DFT results

amorphous Si63Al32Ca5 oxide / r2SCAN+rVV10 (remark: a learned potential made the glass) / vibrational specific heat (harmonic, T = 100 K) 0.267 J/(g K) / vibrational specific heat (harmonic, T = 150 K) 0.421 J/(g K) / vibrational specific heat (harmonic, T = 200 K) 0.551 J/(g K) / vibrational specific heat (harmonic, T = 250 K) 0.659 J/(g K) / vibrational specific heat (harmonic, T = 300 K) 0.749 J/(g K) / vibrational specific heat (harmonic, T = 400 K) 0.884 J/(g K)
amorphous As49Te30Se21 / r2SCAN+rVV10 (remark: a learned potential made the glass) / vibrational specific heat (harmonic, T = 500 K) 0.268 J/(g K) / vibrational specific heat (harmonic, T = 600 K) 0.269 J/(g K)
a-N39H31Si30 (ρ = 2.412 g/cm³) / r2SCAN+rVV10 (remark: a learned potential made the glass) / vibrational specific heat (harmonic, T = 500 K) 1.19 J/(g K) / vibrational specific heat (harmonic, T = 600 K) 1.29 J/(g K)
Co68B22C10 amorphous alloy / r2SCAN (remark: a learned potential made the glass) / vibrational specific heat (harmonic, T = 100 K) 0.216 J/(g K) / vibrational specific heat (harmonic, T = 150 K) 0.320 J/(g K) / vibrational specific heat (harmonic, T = 200 K) 0.389 J/(g K) / vibrational specific heat (harmonic, T = 250 K) 0.436 J/(g K) / vibrational specific heat (harmonic, T = 300 K) 0.468 J/(g K) / vibrational specific heat (harmonic, T = 400 K) 0.507 J/(g K)
amorphous 70.1ZnO–9.6In2O3–16.9GeO2–3.4Ga2O3 (mol%) / r2SCAN+rVV10 (remark: a learned potential made the glass) / vibrational specific heat (harmonic, T = 500 K) 0.536 J/(g K) / vibrational specific heat (harmonic, T = 600 K) 0.552 J/(g K)
amorphous Si50La21B19Ge10 oxide / r2SCAN+rVV10 (remark: a learned potential made the glass) / vibrational specific heat (harmonic, T = 500 K) 0.692 J/(g K) / vibrational specific heat (harmonic, T = 600 K) 0.732 J/(g K)
amorphous 75.3HfO2–17.6Lu2O3–7.1TiO2 (mol%) / r2SCAN+rVV10 (remark: a learned potential made the glass) / vibrational specific heat (harmonic, T = 100 K) 0.119 J/(g K) / vibrational specific heat (harmonic, T = 150 K) 0.175 J/(g K) / vibrational specific heat (harmonic, T = 200 K) 0.218 J/(g K) / vibrational specific heat (harmonic, T = 250 K) 0.251 J/(g K) / vibrational specific heat (harmonic, T = 300 K) 0.274 J/(g K) / vibrational specific heat (harmonic, T = 400 K) 0.304 J/(g K)
a-C60B18N17H5 (ρ = 2.467 g/cm³) / r2SCAN+rVV10 (remark: a learned potential made the glass) / vibrational specific heat (harmonic, T = 100 K) 0.132 J/(g K) / vibrational specific heat (harmonic, T = 150 K) 0.285 J/(g K) / vibrational specific heat (harmonic, T = 200 K) 0.459 J/(g K) / vibrational specific heat (harmonic, T = 250 K) 0.636 J/(g K) / vibrational specific heat (harmonic, T = 300 K) 0.804 J/(g K) / vibrational specific heat (harmonic, T = 400 K) 1.10 J/(g K)
Hf70Cu30 amorphous alloy / r2SCAN (remark: a learned potential made the glass) / vibrational specific heat (harmonic, T = 500 K) 0.171 J/(g K) / vibrational specific heat (harmonic, T = 600 K) 0.172 J/(g K)
amorphous Ge24Te76 / r2SCAN+rVV10 (remark: a learned potential made the glass) / vibrational specific heat (harmonic, T = 100 K) 0.175 J/(g K) / vibrational specific heat (harmonic, T = 150 K) 0.196 J/(g K) / vibrational specific heat (harmonic, T = 200 K) 0.205 J/(g K) / vibrational specific heat (harmonic, T = 250 K) 0.209 J/(g K) / vibrational specific heat (harmonic, T = 300 K) 0.212 J/(g K) / vibrational specific heat (harmonic, T = 400 K) 0.214 J/(g K)
amorphous 38.7Ga2O3-22.6In2O3-38.7SnO2 (mol%) / r2SCAN+rVV10 (remark: a learned potential made the glass) / vibrational specific heat (harmonic, T = 500 K) 0.486 J/(g K) / vibrational specific heat (harmonic, T = 600 K) 0.503 J/(g K)
amorphous 65.8Al2O3–14.4La2O3–19.8TiO2 (mol%) / r2SCAN+rVV10 (remark: a learned potential made the glass) / vibrational specific heat (harmonic, T = 100 K) 0.202 J/(g K) / vibrational specific heat (harmonic, T = 150 K) 0.332 J/(g K) / vibrational specific heat (harmonic, T = 200 K) 0.444 J/(g K) / vibrational specific heat (harmonic, T = 250 K) 0.534 J/(g K) / vibrational specific heat (harmonic, T = 300 K) 0.604 J/(g K) / vibrational specific heat (harmonic, T = 400 K) 0.698 J/(g K)